DFT-r2SCAN predicts that the interface between NbNi₃ and InAs (001) has an interfacial energy σ of 0.79 J/m².
DFT-r2SCAN gives the interface between Ca and Ge (001) an interfacial energy σ of -2.13 J/m².
DFT-r2SCAN gives the interface between GdSi₂ and Si (110), with Al segregated at the interface an interfacial energy σ of 0.65 J/m².
DFT-r2SCAN gives the interface between Y₃Si₅ and Si (111), with Bi segregated at the interface an interfacial energy σ of 0.68 J/m².
DFT-r2SCAN predicts that the interface between HfSi₂ and Si (001), with Ga segregated at the interface has an interfacial energy σ of 1.05 J/m².
DFT-r2SCAN predicts that the interface between Sn and InGaP₂ (001) has an interfacial energy σ of 0.39 J/m².
DFT-r2SCAN predicts that the interface between Mg and AlN (10-10) has an interfacial energy σ of 1.20 J/m².
DFT-r2SCAN predicts that the interface between Be and Ga₂AsSb (001) has an interfacial energy σ of 1.43 J/m².
DFT-r2SCAN gives the interface between YSi and Si (001), with Ga segregated at the interface an interfacial energy σ of 0.81 J/m².
DFT-r2SCAN gives the interface between CoSn₂ and ZnO (10-10) an interfacial energy σ of 1.06 J/m².
DFT-r2SCAN gives the interface between PtSn₄ and AlGaN₂ (0001) an interfacial energy σ of 1.27 J/m².
DFT-r2SCAN gives V3Pt on 3C-SiC(001) an interfacial energy σ of 2.08 J/m².